## SiOCN glass (H atomic fraction 11%, model stoichiometry Si₄₀O₄₀N₁₈C₁₀H₁₄), reaction Si-O + H2S → Si-SH + H-O of one molecule with one Si-O bond, in the product structure for one 1.63 Å bond of the attacked SiO4 unit, selected for low transition-state energy, the leaving O bridging 2 Si at an angle of 156°
r²SCAN+rVV10 results
remark: the glass is a bond-switching model
QTAIM charge of the attacked Si center: 3.10 e
atoms-in-molecules (AIM) net charge of the leaving oxygen: -1.50 e
q_Bader(S of the molecule): -0.64 e
Bader charge on the transferred H atom: 0.68 e

## porous organosilicate glass (SiCOH) with a CH3:Si ratio of 2:3 (Si₂₇C₁₈O₄₅H₅₄ model), reaction Si-CH3 + CH3OH → Si-OCH3 + CH4 of one molecule with one Si-CH3 bond, at one 1.85 Å bond picked for a low product, with the attacked Si bonded to 3 O and 1 C, and the leaving C to 3 H and 1 Si at angles of 111°, 111° and 112° to the bond, in the product
r²SCAN+rVV10 results
remark: the glass is a bond-switching model
QTAIM charge of the attacked Si center: 3.26 e
q_Bader(O of the molecule): -1.41 e

## a-SiC:H with 42 at.% H (modeled as Si₄₀C₄₄H₆₀), reaction Si-H + H2S → Si-SH + H2 of one molecule with one Si-H bond, at one 1.49 Å bond picked for a low product, with the attacked Si bonded to 1 H and 3 C, and the leaving H to 1 Si, before the molecule comes
r²SCAN+rVV10 results
remark: the glass is a bond-switching model
QTAIM charge of the attacked Si center: 2.74 e
atoms-in-molecules (AIM) net charge of the leaving hydrogen: -0.67 e

## hydrogenated amorphous silicon, with 10% H (modelled as H12Si108), reaction Si-Si + HCl → Si-Cl + H-Si of one molecule with one Si-Si bond, at one 2.33 Å bond picked for a low transition state, with the attacked Si bonded to 4 Si, and the leaving Si to 4 Si at angles of 89°, 111° and 134° to the bond, in the product
r²SCAN+rVV10 results
remark: a learned potential made the glass
QTAIM charge of the attacked Si center: 0.69 e
atoms-in-molecules (AIM) net charge of the leaving silicon: 0.41 e
q_Bader(Cl of the molecule): -0.75 e
Bader charge on the transferred H atom: -0.73 e

## a-SiO₂ with OH:Si = 1:6 (Si₃₆O₇₅H₆ cell), reaction Si-O + CH3OH → Si-OCH3 + H-O of one molecule with one Si-O bond, at one typical 1.64 Å bond of the attacked SiO4 unit, leaving O shared by 2 Si with a bond angle of 132°, product-state values
r²SCAN+rVV10 results
remark: the glass is a bond-switching model
QTAIM charge of the attacked Si center: 3.26 e
atoms-in-molecules (AIM) net charge of the leaving oxygen: -1.48 e
q_Bader(O of the molecule): -1.43 e
Bader charge on the transferred H atom: 0.67 e

## amorphous Si₄₄O₆₆ (SiOₓ, x = 1.5), reaction Si-O + H2 → Si-H + H-O of one molecule with one Si-O bond, at one 1.63 Å bond picked as typical, with the attacked Si bonded to 3 O and 1 Si, and the leaving O to 2 Si at an angle of 146° to the bond, with the molecule beside it, before it reacts
r²SCAN+rVV10 results
remark: the glass is a bond-switching model
QTAIM charge of the attacked Si center: 2.44 e
atoms-in-molecules (AIM) net charge of the leaving oxygen: -1.65 e
AIM charge on the attacking hydrogen atom from the reactant molecule: -0.01 e
Bader charge on the transferred H atom: 0.01 e

## Si₄O₅N₂ with an amorphous structure, reaction Si-N + HBr → Si-Br + H-N of one molecule with one Si-N bond, at one 1.73 Å bond picked as typical, with the attacked Si bonded to 2 O and 2 N, and the leaving N to 3 Si at angles of 123° and 125° to the bond, before the molecule comes
r²SCAN+rVV10 results
remark: a learned potential made the glass
QTAIM charge of the attacked Si center: 3.19 e
atoms-in-molecules (AIM) net charge of the leaving nitrogen: -2.32 e

## Zn₂SiO₄ with an amorphous structure, reaction Si-O + CH3OH → Si-OCH3 + H-O of one molecule with one Si-O bond, saddle point for a typical Si–O bond (1.66 Å), Si coordinated by 4 O, leaving O coordinated by 2 Si and 1 Zn, angles to the bond 120° and 121°
r²SCAN+rVV10 results
remark: a learned potential made the glass; other bonds change too; a higher saddle may lie on the way
QTAIM charge of the attacked Si center: 3.21 e
atoms-in-molecules (AIM) net charge of the leaving oxygen: -1.51 e
q_Bader(O of the molecule): -1.36 e
Bader charge on the transferred H atom: 0.68 e

## silicon-rich hydrogenated amorphous silicon nitride (SiN:H) with 13% H (modelled as Si52N56H16), reaction Si-Si + HCl → Si-Cl + H-Si of one molecule with one Si-Si bond, at one 2.43 Å bond picked for a low transition state, with the attacked Si bonded to 3 N and 1 Si, and the leaving Si to 1 H, 2 N and 1 Si at angles of 106°, 110° and 117° to the bond, with the molecule beside it, before it reacts
r²SCAN+rVV10 results
remark: the glass is a bond-switching model
QTAIM charge of the attacked Si center: 2.20 e
atoms-in-molecules (AIM) net charge of the leaving silicon: 2.28 e
q_Bader(Cl of the molecule): -0.43 e
Bader charge on the transferred H atom: 0.36 e

## hybrid organosilica glass (SiCOH) with CH₂ substituted for one in four bridging oxygens (simulation cell Si₃₂C₁₆O₄₈H₃₂), reaction Si-C + H2S → Si-SH + H-C of one molecule with one Si-C bond, transition structure for one typical scissile bond (originally 1.86 Å), attack at Si bearing 2 O and 2 C, leaving-group C attached to 2 H and 2 Si at 107°, 110° and 115° to the intact bond
r²SCAN+rVV10 results
remark: the glass is a bond-switching model
QTAIM charge of the attacked Si center: 2.98 e
atoms-in-molecules (AIM) net charge of the leaving carbon: -0.98 e
q_Bader(S of the molecule): -0.48 e
Bader charge on the transferred H atom: -0.02 e